First-principles data

Task: estimate the optB88-vdW//r2SCAN+rVV10 result for the reaction HfCp2Cl2 → Hf(C5H5)Cl2* + C5H5* (HfCp2Cl2 = dichlorobis(cyclopentadienyl)hafnium) on bare Ru(0001) surface (lateral cell area: 1.01 nm²) (remark: not checked against measurements).
Answer: reaction energy before product desorption, relative to the separated reactants -3.36 eV